Calculated properties

Compound & Case & Functional & Remark & Defect effective U parameter centered on charge state 0 [eV] \\
\hline
interstitial H near the interface of SiO₂ with Al₀.₂₅Ga₀.₇₅N of either polarity & 2.4 Å into the amorphous SiO2 from interface 1, the metal face, (0001), of Al0.25Ga0.75N against SiO2, bonded to 1 O at charge +1, bonded to 1 Al + 1 Si at charge -1 & HISS & one site in one model; the H stays a proton, with its electrons on the stack's own atoms; its depth differs with its charge; the same calculation in HSE06 missed its lab check & -2.15 \\